Zr5ZnCe2N10 in Cm | r2SCAN | formation enthalpy: -1.60 eV/atom